| Crystal | Symmetry | Theory | Result |
|---|---|---|---|
| rhombohedral Na1 Np3 S8 Tl4 | R3̄m, No. 166 | r2SCAN+rVV10 | density of states at the Fermi level with spin-orbit coupling 0.36 per eV per atom |
| rhombohedral Ca3 Ni1 Pd6 Pt2 | R3̄m, No. 166 | r2SCAN meta-GGA | density of states at the Fermi level with spin-orbit coupling 0.64 per eV per atom |
| TaNb6Co6 | R-3m | r2SCAN meta-GGA | density of states at the Fermi level with spin-orbit coupling 0.91 per eV per atom; E_coh (SOC) 5.75 eV/atom |
| Ti5Au6Al | Immm | r2SCAN meta-GGA | density of states at the Fermi level with spin-orbit coupling 0.59 per eV per atom |
| tetragonal Bi1 Mg2 | I4/mmm, No. 139 | r2SCAN meta-GGA | density of states at the Fermi level with spin-orbit coupling 0.24 per eV per atom |
| orthorhombic Al1 Au1 Pd4 | Cmmm, No. 65 | r2SCAN meta-GGA | density of states at the Fermi level with spin-orbit coupling 0.35 per eV per atom |
| Ba3LaAu2Ga6 | P6/mmm | r2SCAN meta-GGA | density of states at the Fermi level with spin-orbit coupling 0.70 per eV per atom |
| cubic Ir1 Rh6 Sc1 | Fm3̄m, No. 225 | r2SCAN meta-GGA | density of states at the Fermi level with spin-orbit coupling 0.77 per eV per atom; E_coh (SOC) 5.64 eV/atom |
| cubic Bi1 Pd4 Sb12 | Im3̄, No. 204 | r2SCAN+rVV10 | density of states at the Fermi level with spin-orbit coupling 0.53 per eV per atom |
| tetragonal Co4 Mg1 Sn6 | I4̄2m, No. 121 | r2SCAN meta-GGA | density of states at the Fermi level with spin-orbit coupling 0.42 per eV per atom |
| orthorhombic Au4 Ba3 | Cmcm, No. 63 | r2SCAN meta-GGA | density of states at the Fermi level with spin-orbit coupling 0.60 per eV per atom |
| orthorhombic Ag1 Cl4 Cs1 Tl1 | Cmcm, No. 63 | r2SCAN+rVV10 | density of states at the Fermi level with spin-orbit coupling 0.38 per eV per atom |
| monoclinic Au1 Ba1 Bi2 Rh1 | P2₁/m, No. 11 | r2SCAN+rVV10 | density of states at the Fermi level with spin-orbit coupling 0.45 per eV per atom |
| orthorhombic Ni5 Pt6 Ru1 | Immm, No. 71 | r2SCAN meta-GGA | density of states at the Fermi level with spin-orbit coupling 0.99 per eV per atom; E_coh (SOC) 5.07 eV/atom |
| tetragonal Cu1 Sb3 V2 | P4̄m2, No. 115 | r2SCAN meta-GGA | density of states at the Fermi level with spin-orbit coupling 0.23 per eV per atom |
| tetragonal In1 Li4 Mg1 Pt2 | P4̄m2, No. 115 | r2SCAN meta-GGA | density of states at the Fermi level with spin-orbit coupling 0.30 per eV per atom |